Relaxed structures from a DFT study of Er on Ge's site in Ge4Se3S (P-1)

They can include metastable forms and reference structures, such as a clean host or a free molecule. Learned potentials proposed many of the starting structures, and made any amorphous part.

A periodic cell (ErGe31S8Se24, charge +1), relaxed in r2SCAN+rVV10 with forces of up to 0.13 eV/Å left:
64
Lattice="-11.7588 0.0165 -0.0215 3.5389 -2.9523 -10.8487 -3.7098 -11.5476 0.0072" pbc="T T T"
Er -11.453 -13.675 -9.962
Ge -5.907 -13.375 -9.566
Ge -7.03 -7.577 -9.593
Ge -1.09 -7.689 -9.511
Ge -3.42 -10.574 -9.44
Ge -9.266 -10.507 -9.43
Ge 1.299 -4.856 -9.426
Ge -4.57 -4.758 -9.39
Se -2.471 -13.886 -9.324
Se 0.015 -10.951 -9.294
Se -8.478 -13.762 -9.181
Se -5.954 -10.868 -9.217
Se -9.483 -7.984 -9.229
Se -3.584 -8.049 -9.215
Se -1.217 -5.167 -9.217
Se -7.109 -5.003 -9.16
S -2.93 -10.982 -7.093
Se -6.546 -7.932 -7.078
Se -7.655 -2.175 -7.095
Se -1.733 -2.208 -7.083
S -8.879 -10.851 -7.034
Se -0.643 -8.039 -7.022
S -10.033 -5.119 -7.046
S -4.108 -5.134 -7.041
Ge -2.877 -13.396 -6.847
Ge -12.296 -10.589 -6.837
Ge -6.491 -10.474 -6.728
Ge -4.035 -7.558 -6.731
Ge -9.905 -7.54 -6.71
Ge -1.715 -4.742 -6.742
Ge -8.886 -13.261 -6.633
Ge -7.664 -4.674 -6.619
Ge 0.432 -3.962 -4.163
Ge -8.973 -1.162 -4.22
Ge -10.192 -9.739 -4.142
Ge -4.366 -9.709 -4.061
Ge -7.888 -6.961 -4.109
Ge -2.037 -6.896 -4.126
Ge -5.448 -4.005 -4.128
Ge -3.163 -1.17 -4.145
Se -10.184 -12.281 -3.828
Se -4.325 -12.271 -3.849
S -1.97 -9.336 -3.767
Se -11.278 -6.474 -3.831
Se -5.38 -6.542 -3.777
S -8.942 -3.561 -3.827
S -3.072 -3.577 -3.796
S -7.818 -9.369 -3.726
Se -11.868 -3.536 -1.651
Se -9.434 -0.67 -1.656
Se -10.775 -9.33 -1.628
Se -8.345 -6.446 -1.622
Se -2.443 -6.446 -1.619
Se -5.974 -3.61 -1.637
Se -3.54 -0.724 -1.632
Ge -13.236 -9.677 -1.504
Se -4.818 -9.398 -1.534
Ge -8.491 -3.918 -1.431
Ge -2.641 -3.914 -1.404
Ge -0.191 -1.087 -1.442
Ge -7.367 -9.755 -1.329
Ge -10.838 -6.786 -1.318
Ge -6.044 -1.095 -1.31
Ge -4.917 -6.829 -1.237

A periodic cell (ErGe31S8Se24, charge +1), relaxed in r2SCAN+rVV10 with forces of up to 0.12 eV/Å left:
64
Lattice="-11.7588 0.0165 -0.0215 3.5389 -2.9523 -10.8487 -3.7098 -11.5476 0.0072" pbc="T T T"
Ge -11.855 -13.314 -9.686
Ge -5.907 -13.403 -9.474
Ge -9.426 -10.489 -9.531
Ge -6.974 -7.585 -9.544
Ge 1.337 -4.787 -9.456
Ge -1.025 -7.734 -9.439
Ge -4.54 -4.769 -9.407
Se -2.563 -13.794 -9.266
Ge -3.415 -10.633 -9.262
Se -9.475 -7.956 -9.269
Se -8.406 -13.777 -9.223
Se -0.15 -10.854 -9.152
Se -3.527 -8.094 -9.18
Se -1.165 -5.184 -9.211
Se -7.059 -5.06 -9.169
Se -5.981 -10.891 -9.093
S -9.066 -10.833 -7.095
S -4.078 -5.152 -7.052
S -9.988 -5.076 -7.087
Se -7.691 -2.076 -7.132
Se -6.535 -7.93 -7.024
Se -1.771 -2.259 -7
S -2.951 -11.028 -6.892
Se -0.538 -8.026 -6.923
Ge -8.891 -13.257 -6.753
Ge -4.011 -7.559 -6.726
Ge -9.828 -7.487 -6.742
Ge -1.689 -4.789 -6.735
Ge -7.649 -4.654 -6.672
Ge 0.751 -1.891 -6.73
Ge -6.598 -10.434 -6.639
Er -12.033 -10.77 -6.287
Ge -4.236 -9.908 -4.381
Ge -1.884 -7.023 -4.362
Ge -5.438 -3.966 -4.171
Ge -3.11 -1.225 -4.199
Ge -7.901 -6.837 -4.132
Ge 0.394 -3.974 -4.146
Ge -10.22 -9.572 -4.03
S -1.809 -9.506 -3.978
Ge -9.13 -1.17 -4.032
Se -10.288 -12.174 -3.928
Se -11.192 -6.502 -3.852
Se -5.384 -6.489 -3.856
Se -4.293 -12.39 -3.833
S -7.884 -9.273 -3.827
S -3.06 -3.615 -3.817
S -8.973 -3.516 -3.831
Se -4.816 -9.407 -1.81
Se -2.416 -6.558 -1.761
Se -11.861 -3.611 -1.654
Se -5.985 -3.529 -1.681
Se -3.577 -0.674 -1.703
Ge -13.299 -9.664 -1.556
Se -10.757 -9.307 -1.615
Se -8.323 -6.397 -1.618
Se -9.462 -0.68 -1.614
Ge -7.317 -9.692 -1.442
Ge -4.894 -6.9 -1.374
Ge -2.61 -4.039 -1.438
Ge -8.486 -3.876 -1.425
Ge -6.059 -1.024 -1.36
Ge -10.829 -6.75 -1.321
Ge -0.229 -1.095 -1.3

A periodic cell (ErGe31S8Se24, charge +1), relaxed in r2SCAN+rVV10 with forces of up to 0.13 eV/Å left:
64
Lattice="-11.7588 0.0165 -0.0215 3.5389 -2.9523 -10.8487 -3.7098 -11.5476 0.0072" pbc="T T T"
Ge -5.945 -13.402 -9.538
Ge -3.503 -10.519 -9.534
Ge -1.107 -7.678 -9.542
Ge -6.978 -7.587 -9.532
Ge -11.737 -13.45 -9.434
Ge -9.281 -10.547 -9.433
Ge 1.354 -4.862 -9.41
Ge -4.557 -4.748 -9.414
Se -3.607 -8.007 -9.253
Se -2.491 -13.846 -9.215
Se -5.998 -10.877 -9.214
Se -0.067 -10.924 -9.21
Se -9.471 -8.015 -9.233
Se -1.169 -5.166 -9.21
Se -8.423 -13.764 -9.134
Se -7.075 -5.067 -9.146
S -3.024 -10.926 -7.128
S -10.006 -5.146 -7.05
S -8.887 -10.847 -7.044
Se -6.537 -7.951 -7.024
Se -0.657 -8.039 -7
S -4.08 -5.138 -7.049
Se -1.71 -2.224 -7.012
Se -7.678 -2.154 -6.903
Ge -2.968 -13.338 -6.821
Ge -0.643 -10.52 -6.827
Ge -6.493 -10.477 -6.707
Ge -9.877 -7.572 -6.718
Ge -4.02 -7.555 -6.735
Ge -1.699 -4.781 -6.719
Ge -8.847 -13.236 -6.602
Ge -7.648 -4.737 -6.618
Er -12.957 -12.416 -4.448
Ge -1.945 -7.051 -4.204
Ge -3.075 -1.219 -4.18
Ge -4.296 -9.796 -4.097
Ge -10.174 -9.661 -4.127
Ge -7.905 -6.9 -4.139
Ge -5.457 -3.954 -4.147
Ge 0.365 -4.012 -4.128
Se -10.174 -12.183 -3.922
Se -5.393 -6.492 -3.857
S -9.049 -3.528 -3.901
Se -4.179 -12.329 -3.781
S -1.882 -9.553 -3.753
S -7.799 -9.31 -3.811
Se -11.249 -6.535 -3.839
S -3.062 -3.606 -3.811
Se -2.453 -6.532 -1.698
Se -8.352 -6.405 -1.655
Se -6.012 -3.543 -1.683
Se -3.509 -0.705 -1.693
Se -10.706 -9.361 -1.61
Se -4.843 -9.372 -1.638
Se -11.847 -3.622 -1.627
Se -9.366 -0.728 -1.619
Ge -7.362 -9.713 -1.452
Ge -8.55 -3.845 -1.532
Ge -4.948 -6.839 -1.371
Ge -2.603 -3.994 -1.432
Ge -6.042 -1.021 -1.427
Ge -13.2 -9.767 -1.332
Ge -10.833 -6.828 -1.315
Ge -0.091 -1.125 -1.224

A periodic cell (ErGe71S18Se54, charge +1), relaxed in r2SCAN+rVV10:
144
Lattice="7.2487 8.5952 -10.8559 7.1351 8.7137 10.8612 10.3895 -8.62 10.8881" pbc="T T T"
S 5.476 6.376 -7.035
Ge 7.838 6.759 -6.622
Ge 10.363 9.799 -6.624
Ge 7.558 4.611 -4.111
Ge 10.03 7.598 -4.133
Se 4.2 5 -3.842
Se 10.083 5.045 -3.844
S 12.419 7.976 -3.796
Se 9.456 7.987 -1.674
Se 4.728 2.148 -1.617
Se 10.6 2.167 -1.626
Se 7.122 5.085 -1.639
Se 12.989 5.079 -1.616
Se 11.931 10.846 -1.637
Ge 6.923 7.655 -1.528
Ge 2.208 1.828 -1.41
Ge 8.087 1.784 -1.435
Ge 13.942 1.847 -1.423
Ge 12.844 7.629 -1.426
Ge 9.393 10.522 -1.416
Ge 11.815 13.384 -1.416
Ge 4.628 4.684 -1.341
Ge 10.476 4.707 -1.341
Ge 14.323 3.959 1.337
Ge 10.861 6.831 1.348
Ge 6.037 1.058 1.374
Ge 11.945 1.053 1.357
Ge 8.492 3.918 1.428
Ge 16.738 6.82 1.356
Ge 13.302 9.695 1.436
Ge 15.66 12.629 1.381
Ge 17.846 1.023 1.477
Se 11.822 3.59 1.631
Se 8.355 6.459 1.623
Se 14.221 6.486 1.621
Se 10.779 9.363 1.632
Se 13.152 12.241 1.646
Se 3.527 0.702 1.716
Se 9.452 0.669 1.658
Se 15.328 0.659 1.663
Se 5.963 3.593 1.651
Se 17.748 3.568 1.673
Se 16.666 9.338 1.682
Se 15.547 15.162 1.734
S 14.776 3.578 3.739
S 4.156 -2.223 3.836
S 10.041 -2.228 3.83
S 3.065 3.604 3.818
S 8.939 3.563 3.805
S 7.864 9.331 3.799
S 13.73 9.325 3.811
Se 10.174 12.246 3.85
Se 6.48 0.717 3.876
Se 12.382 0.699 3.892
Se 17.165 6.444 3.89
Se 5.404 6.509 3.851
Se 11.273 6.485 3.856
Se 16.066 12.25 3.884
Se 18.189 0.73 4.011
Ge 14.829 1.157 4.042
Ge 8.992 1.145 4.141
Ge 11.323 3.94 4.132
Ge 5.463 3.964 4.146
Ge 17.157 3.958 4.052
Ge 7.934 6.91 4.117
Ge 13.791 6.9 4.125
Ge 10.248 9.694 4.126
Ge 12.69 12.653 4.143
Ge 12.427 -1.897 4.16
Ge 6.539 -1.842 4.157
Ge 16.105 9.709 4.165
Er 16.624 2.012 6.429
Ge 6.191 -3.967 6.749
Ge 8.654 -1.018 6.743
Ge 11.033 1.724 6.709
Ge 5.137 1.812 6.733
Ge 15.884 7.485 6.698
Ge 18.265 10.536 6.747
Ge 12.073 -4.018 6.781
Ge 14.482 -1.08 6.763
Ge 13.518 4.721 6.78
Ge 7.618 4.774 6.751
Ge 19.412 4.819 6.773
Ge 9.938 7.565 6.758
Ge 12.388 10.511 6.751
Se 8.714 -3.566 7.019
S 16.829 -0.633 7.001
Se 7.676 2.217 7.008
Se 19.383 2.298 6.981
Se 6.589 7.993 7.024
Se 12.462 7.96 7.018
Se 18.358 7.978 7.031
S 11.052 -0.667 7.079
Se 13.644 2.174 7.068
S 15.933 4.955 7.085
S 10.005 5.14 7.066
S 21.79 5.162 7.104
S 14.773 10.893 7.067
S 20.647 10.918 7.075
Se 8.133 -0.661 9.232
Se 10.621 2.216 9.206
Se 16.498 2.183 9.24
Se 7.095 5.115 9.245
Se 12.982 5.079 9.249
Se 15.4 7.945 9.192
Se 9.219 -6.431 9.264
Se 11.624 -3.545 9.268
Se 14.015 -0.714 9.27
Se 18.864 5.113 9.271
Se 9.502 8.003 9.257
Se 21.244 8.021 9.275
Ge 10.449 4.756 9.43
Ge 9.113 -3.899 9.515
Ge 11.485 -1.003 9.465
Ge 8.097 1.872 9.504
Ge 16.356 4.696 9.516
Ge 6.995 7.646 9.524
Ge 12.89 7.616 9.517
Ge 18.735 7.643 9.549
Ge 14.019 1.813 9.626
Ge 15.389 -1.787 12.23
Ge 14.297 3.992 12.239
Ge 20.171 3.97 12.227
Ge 13.054 -4.691 12.329
Ge 11.945 1.077 12.326
Ge 17.821 1.068 12.312
Ge 16.728 6.836 12.322
Ge 22.606 6.798 12.34
Ge 10.821 6.88 12.343
Se 12.875 -2.154 12.517
Se 15.291 0.746 12.521
Se 11.789 3.618 12.514
Se 17.666 3.611 12.516
Se 14.203 6.526 12.526
Se 20.082 6.509 12.526
S 12.382 0.707 14.692
Se 14.699 3.651 14.738
Ge 12.481 -1.714 15.015
Ge 14.769 1.1 15.016
Ge 11.351 4.065 15.008
Ge 17.225 4.055 15.011
Ge 14.461 -1.019 17.642
Ge 16.902 1.921 17.639
S 19.284 2.282 17.97

A periodic cell (ErGe31S8Se24, charge +1), relaxed in HSE06:
64
Lattice="-11.7588 0.0165 -0.0215 3.5389 -2.9523 -10.8487 -3.7098 -11.5476 0.0072" pbc="T T T"
Ge -5.938 -13.397 -9.532
Ge -3.512 -10.511 -9.539
Ge -1.112 -7.67 -9.538
Ge -6.981 -7.587 -9.532
Ge -11.741 -13.434 -9.43
Ge -9.286 -10.538 -9.432
Ge 1.351 -4.854 -9.41
Ge -4.559 -4.743 -9.418
Se -2.486 -13.839 -9.211
Se -6.006 -10.874 -9.216
Se -0.072 -10.913 -9.204
Se -9.471 -8.007 -9.227
Se -3.608 -7.999 -9.249
Se -1.168 -5.156 -9.204
Se -7.078 -5.064 -9.154
Se -8.416 -13.759 -9.133
S -3.04 -10.914 -7.145
S -8.884 -10.848 -7.054
S -10.008 -5.156 -7.063
S -4.073 -5.139 -7.062
Se -0.669 -8.037 -6.999
Se -6.55 -7.947 -7.026
Se -1.719 -2.225 -7.004
Se -7.681 -2.157 -6.903
Ge -2.989 -13.316 -6.837
Ge -0.668 -10.51 -6.835
Ge -6.497 -10.473 -6.718
Ge -9.884 -7.571 -6.716
Ge -4.031 -7.549 -6.739
Ge -1.698 -4.786 -6.721
Ge -8.851 -13.231 -6.617
Ge -7.653 -4.741 -6.642
Er -12.933 -12.431 -4.434
Ge -1.939 -7.055 -4.187
Ge -3.074 -1.222 -4.165
Ge -4.293 -9.791 -4.083
Ge -10.167 -9.671 -4.114
Ge -7.899 -6.906 -4.126
Ge -5.452 -3.961 -4.138
Ge 0.386 -4.014 -4.12
Se -10.142 -12.19 -3.929
Se -5.388 -6.496 -3.857
S -9.034 -3.548 -3.903
Se -4.172 -12.322 -3.779
S -7.798 -9.307 -3.799
Se -11.243 -6.534 -3.841
S -3.062 -3.604 -3.8
S -1.888 -9.543 -3.745
Se -2.451 -6.528 -1.696
Se -6.015 -3.552 -1.684
Se -3.502 -0.71 -1.683
Se -10.709 -9.37 -1.609
Se -4.841 -9.384 -1.627
Se -8.353 -6.419 -1.648
Se -11.848 -3.624 -1.633
Se -9.368 -0.73 -1.614
Ge -7.36 -9.721 -1.452
Ge -8.551 -3.862 -1.541
Ge -4.943 -6.851 -1.377
Ge -2.602 -3.989 -1.429
Ge -6.035 -1.029 -1.439
Ge -13.204 -9.772 -1.341
Ge -10.832 -6.839 -1.324
Ge -0.09 -1.123 -1.236

A periodic cell (ErGe31S8Se24, net moment 1 μB), relaxed in HSE06 with forces of up to 0.11 eV/Å left:
64
Lattice="-11.7588 0.0165 -0.0215 3.5389 -2.9523 -10.8487 -3.7098 -11.5476 0.0072" pbc="T T T"
Ge -3.522 -10.504 -9.56
Ge -5.938 -13.395 -9.544
Ge -1.116 -7.672 -9.548
Ge -6.984 -7.589 -9.544
Ge -11.738 -13.441 -9.441
Ge -9.291 -10.531 -9.448
Ge 1.353 -4.854 -9.423
Ge -4.563 -4.745 -9.418
Se -3.616 -7.991 -9.255
Se -2.485 -13.834 -9.207
Se -6.018 -10.87 -9.225
Se -0.075 -10.918 -9.207
Se -9.476 -7.996 -9.224
Se -1.167 -5.161 -9.214
Se -7.086 -5.064 -9.15
Se -8.415 -13.755 -9.142
S -3.046 -10.903 -7.156
S -8.886 -10.845 -7.059
S -10.016 -5.139 -7.059
S -4.072 -5.132 -7.058
Se -0.68 -8.033 -6.995
Se -6.551 -7.943 -7.029
Se -1.719 -2.222 -7
Se -7.685 -2.149 -6.902
Ge -2.984 -13.308 -6.823
Ge -0.681 -10.513 -6.829
Ge -6.496 -10.474 -6.715
Ge -9.892 -7.562 -6.702
Ge -4.031 -7.548 -6.736
Ge -1.691 -4.787 -6.715
Ge -8.852 -13.226 -6.612
Ge -7.661 -4.739 -6.636
Er -12.926 -12.439 -4.44
Ge -1.939 -7.056 -4.199
Ge -3.08 -1.226 -4.169
Ge -4.277 -9.802 -4.099
Ge -10.17 -9.673 -4.123
Ge -7.895 -6.902 -4.137
Ge -5.44 -3.96 -4.14
Ge 0.38 -4.018 -4.123
Se -10.127 -12.196 -3.925
Se -5.382 -6.501 -3.864
S -9.045 -3.556 -3.896
Se -4.161 -12.337 -3.787
S -7.803 -9.298 -3.796
Se -11.244 -6.55 -3.849
S -3.056 -3.612 -3.793
S -1.878 -9.565 -3.748
Se -2.441 -6.531 -1.689
Se -6.016 -3.549 -1.685
Se -3.496 -0.71 -1.677
Se -10.7 -9.37 -1.609
Se -4.848 -9.38 -1.637
Se -8.346 -6.422 -1.644
Se -11.855 -3.621 -1.625
Se -9.355 -0.745 -1.598
Ge -8.555 -3.861 -1.523
Ge -7.368 -9.716 -1.436
Ge -4.935 -6.85 -1.371
Ge -2.607 -3.994 -1.404
Ge -6.025 -1.023 -1.422
Ge -13.194 -9.777 -1.328
Ge -10.827 -6.837 -1.317
Ge -0.087 -1.123 -1.232

A periodic cell (ErGe31S8Se24, charge +1), relaxed in DD-RSH-CAM:
64
Lattice="-11.7588 0.0165 -0.0215 3.5389 -2.9523 -10.8487 -3.7098 -11.5476 0.0072" pbc="T T T"
Ge -1.112 -7.668 -9.55
Ge -5.943 -13.398 -9.546
Ge -3.509 -10.514 -9.543
Ge -6.983 -7.588 -9.543
Ge -11.741 -13.436 -9.441
Ge -9.281 -10.54 -9.437
Ge 1.354 -4.859 -9.415
Ge -4.557 -4.746 -9.422
Se -2.49 -13.842 -9.218
Se -6.007 -10.873 -9.217
Se -0.07 -10.91 -9.216
Se -9.475 -8.007 -9.227
Se -3.61 -8 -9.248
Se -1.17 -5.152 -9.205
Se -7.08 -5.063 -9.154
Se -8.422 -13.759 -9.132
S -3.038 -10.916 -7.139
S -8.885 -10.847 -7.051
S -10.01 -5.153 -7.058
S -4.075 -5.139 -7.058
Se -0.672 -8.031 -7
Se -6.553 -7.944 -7.025
Se -1.726 -2.222 -7.006
Se -7.685 -2.153 -6.903
Ge -2.992 -13.322 -6.837
Ge -0.662 -10.506 -6.838
Ge -6.497 -10.473 -6.708
Ge -9.884 -7.569 -6.705
Ge -4.03 -7.548 -6.728
Ge -1.699 -4.785 -6.711
Ge -8.853 -13.229 -6.604
Ge -7.655 -4.739 -6.629
Er -12.936 -12.427 -4.436
Ge -1.938 -7.057 -4.201
Ge -3.076 -1.222 -4.178
Ge -4.295 -9.791 -4.091
Ge -10.167 -9.673 -4.123
Ge -7.899 -6.906 -4.137
Ge -5.451 -3.961 -4.146
Ge 0.391 -4.014 -4.129
Se -10.135 -12.196 -3.926
Se -5.385 -6.5 -3.858
S -9.028 -3.552 -3.904
Se -4.173 -12.325 -3.776
S -7.797 -9.307 -3.804
Se -11.239 -6.538 -3.839
S -3.061 -3.604 -3.804
S -1.89 -9.544 -3.744
Se -2.448 -6.528 -1.698
Se -6.011 -3.554 -1.681
Se -3.498 -0.711 -1.682
Se -10.708 -9.372 -1.608
Se -4.841 -9.383 -1.626
Se -8.348 -6.42 -1.648
Se -11.845 -3.626 -1.631
Se -9.365 -0.73 -1.605
Ge -8.552 -3.86 -1.536
Ge -7.363 -9.718 -1.449
Ge -4.943 -6.849 -1.367
Ge -2.604 -3.987 -1.425
Ge -6.032 -1.029 -1.427
Ge -13.207 -9.768 -1.332
Ge -10.83 -6.837 -1.312
Ge -0.09 -1.123 -1.221

A periodic cell (ErGe31S8Se24, net moment 1 μB), relaxed in DD-RSH-CAM with forces of up to 0.11 eV/Å left:
64
Lattice="-11.7588 0.0165 -0.0215 3.5389 -2.9523 -10.8487 -3.7098 -11.5476 0.0072" pbc="T T T"
Ge -5.943 -13.395 -9.558
Ge -3.52 -10.507 -9.566
Ge -1.116 -7.669 -9.561
Ge -6.986 -7.588 -9.556
Ge -11.739 -13.441 -9.451
Ge -9.286 -10.533 -9.454
Ge 1.356 -4.86 -9.427
Ge -4.562 -4.747 -9.421
Se -3.618 -7.991 -9.254
Se -2.49 -13.836 -9.215
Se -6.019 -10.869 -9.224
Se -0.075 -10.914 -9.217
Se -9.479 -7.996 -9.223
Se -1.169 -5.156 -9.215
Se -8.422 -13.755 -9.141
Se -7.089 -5.061 -9.149
S -3.043 -10.903 -7.153
S -8.887 -10.843 -7.056
S -10.018 -5.136 -7.054
S -4.073 -5.13 -7.053
Se -0.682 -8.028 -6.997
Se -6.554 -7.941 -7.028
Se -1.726 -2.22 -7.001
Se -7.688 -2.145 -6.901
Ge -2.987 -13.313 -6.824
Ge -0.674 -10.509 -6.831
Ge -6.497 -10.474 -6.703
Ge -9.892 -7.559 -6.69
Ge -4.032 -7.547 -6.725
Ge -1.692 -4.786 -6.705
Ge -8.853 -13.223 -6.597
Ge -7.663 -4.737 -6.622
Er -12.927 -12.435 -4.443
Ge -1.938 -7.059 -4.214
Ge -3.082 -1.227 -4.182
Ge -4.278 -9.802 -4.107
Ge -10.171 -9.676 -4.134
Ge -7.895 -6.902 -4.147
Ge -5.439 -3.96 -4.148
Ge 0.384 -4.019 -4.132
Se -10.12 -12.202 -3.923
Se -5.379 -6.504 -3.866
S -9.038 -3.56 -3.898
Se -4.163 -12.339 -3.782
S -7.803 -9.298 -3.802
Se -11.24 -6.553 -3.848
S -3.055 -3.614 -3.798
S -1.88 -9.566 -3.747
Se -2.438 -6.532 -1.693
Se -6.013 -3.553 -1.682
Se -3.492 -0.71 -1.677
Se -10.699 -9.373 -1.608
Se -4.848 -9.38 -1.636
Se -8.341 -6.423 -1.643
Se -11.852 -3.624 -1.623
Se -9.352 -0.747 -1.592
Ge -8.557 -3.86 -1.52
Ge -7.372 -9.714 -1.433
Ge -4.935 -6.849 -1.363
Ge -2.609 -3.992 -1.4
Ge -6.022 -1.024 -1.41
Ge -13.197 -9.775 -1.319
Ge -10.825 -6.837 -1.305
Ge -0.087 -1.124 -1.215
